[PET-MAD-S 1.6 (machine-learned potential)] Ag2In2Te3S (#5): v_t (polycrystal) = 1.507 km s⁻¹, θ_D from elastic constants = 160.2 K
[PBEsol] ZnAl2SeTe3 (P1), neutral Se-on-Al antisite (site 1 of 2), 35-atom cell: cell spin magnetic moment = 1 μB, largest on-site spin moment = 0.229 μB
[r2SCAN] TaCuGa2 (#123), substitutional Mo on the Ta site, 1 in 8: length of lattice vector a = 3.923 Å, unit cell dimension c = 3.765 Å, mean dopant–neighbour distance over the 12 closest atoms = 2.730 Å, atomic volume change ΔΩ/Ω_0 = -0.482 %
[r²SCAN-L] T2-Ta5B2Si (I4/mcm), neutral B-on-Si antisite, 32-atom cell, from the pure elements (remark: doubtful: it includes the strain energy of another functional's geometry): E_f = 1.25 eV